First-principles data

Ti8CN4 (P-4m2), dilute As solute; r2SCAN meta-GGA; enthalpy of solution of As substituting for Ti: 2.28 eV; ΔH_sol(As on Ti site) at saturation: 4.53 eV; ΔV per As-for-Ti substitution: 5.4 Å3